Simulation summary

According to hybrid DFT (HSE06), a Hf_Fe center in cubic perovskite SrFeO3 (1/7 substitution) has a DOS near E_F (about ±0.4 eV) of 0.010 states/eV per atom, a total spin moment m_s of the cell of 24 μ_B and a maximum local spin moment of 3.430 μ_B.

At the PBEsol+D3(BJ) level, a neutral Cd vacancy (next to 3 S and 1 Se) in Mg3Cd3S5Se (Pm) (24-atom cell) (remark: doubtful: the moment doesn't fit the electron count, so bands are partly filled on this k-mesh) shows a total spin moment m_s of the cell of 0.889 μ_B and a maximum local spin moment of 0.163 μ_B.

According to hybrid DFT (HSE06), Sc5Al3N8 (P4mm, #99) has a theoretical largest spacing between adjacent energy levels near the Fermi level of 1.285 eV and a theoretical occupied-unoccupied gap of 1.285 eV.

According to DFT-PBEsol, the (11-20) face of SnGe3Se3Te (R3m, #160) (10.1 Å slab) has an ionization potential (IP) of 4.63 eV.